DFT results

HfO2: polar orthorhombic HfO2 with 1 F, 1 Si and 1 H added, and 1 Hf removed, in charge state +2, structure 4d2cbb
functional: PBEsol
energy referenced to the starting point: -0.64 eV

TiN: the TiN(001) surface with 1 C, 1 O and 2 H added, and 1 Ti removed, structure e1f9be
functional: PBEsol
energy referenced to the starting point: -0.56 eV

Si: the Si(001) surface with 1 B and 3 Ge added, and 1 Si removed, structure 051fba
functional: PBEsol
energy referenced to the starting point: -2.19 eV

SiC: 4H-SiC with 3 Cl and 1 Si added, in charge state +2, structure 4fd6a9
functional: PBEsol
energy referenced to the starting point: -5.51 eV